| formula | space group | system | functional | remark | net magnetic moment μ [μB/atom] |
|---|---|---|---|---|---|
| Mn2AlSi | P4/mmm | (110) surface, 8.1 Å film | r2SCAN+rVV10 | - | 1.27 |
| V5MoFe4 | P4/mmm | (110) facet, 4.1 Å film | PBEsol | - | 0.08 |
| Mn2Pt6Ni | Fmmm | - | HSE06 | not the ground state | 1.20 |
| TiHf2NbO8 | Cmmm | (100) facet, 10.1 Å film | r2SCAN | - | 0.08 |
| MnRh6Al5 | Cmmm | (010) facet, 6.3 Å film | PBEsol | - | 0.36 |
| Co3Ni | R-3m | (11-20) facet, 3.7 Å film | r2SCAN+rVV10 | - | 1.68 |
| NpCl3 | P63/m | (0001) facet, 10.5 Å film | HSEsol | - | 1.00 |
| NiCu | I41/amd | (001) facet, 5.2 Å film | HSE06 | - | 0.40 |